At the DFT (r2SCAN) level, a Zn atom (bonded to 4 O; 3.95 Å from the defect) at interstitial H (charge +1; as a hydroxyl; nearest metals Zn at 2.4 Å, Zn at 2.4 Å, Zn at 2.6 Å, Ga at 2.7 Å and Zn at 2.7 Å) in gallium zinc oxide (amorphous, 1 Ga per 1 Zn) (remark: such values missed their lab check; a learned potential made the glass; includes a lasting rearrangement of the glass) shows a ⁶⁷Zn quadrupolar coupling constant C_Q of 24.4 MHz and an asymmetry parameter η of the electric field gradient tensor of 0.65.